Calculated properties

- orthorhombic Ca₄PdPtAu₂P₄ in Imm2, orthorhombic: BLYP (remark: doubtful: it includes the strain energy of another functional's geometry) energy relative to the composition-weighted average of Ca₂PdAuP₂ and Ca₂PtAuP₂ in their P6̄m2 forms -1.729 meV per atom